Calculated properties

Calculations on the (010) facet of Au$_{2}$Cu (Pnma) (6.0 Å film) with DFT-PBEsol (remark: doubtful) yield a D(E) averaged from about 0.2 eV below to about 0.2 eV above E$_{F}$ of 0.332 states/eV per atom.
With BEEF-vdW, we obtain for the (010) facet of Fe$_{4}$Co (Fmmm) (7.9 Å film) a D(E) averaged from about 0.2 eV below to about 0.2 eV above E$_{F}$ of 0.883 states/eV per atom, a spin polarisation of the electronic states near the Fermi level of -57.71 % and a largest on-site spin moment of 2.776 Bohr magnetons.